Calculated properties

crystal & system & functional & remark & net spin on all the O atoms [electrons] & net spin on all the Y atoms [electrons] & net spin on all the Zn atoms [electrons] \\
\hline
cubic Y2O3 & Zn-on-Y substitution, net charge +2, electron spin 3/2, host Y site with 6 bonds to O averaging 2.28 Å, symmetry close to C3 & HSE & a lower, rearranged state exists; the ground state is unsure & 3.07 & -0.06 & -0.01 \\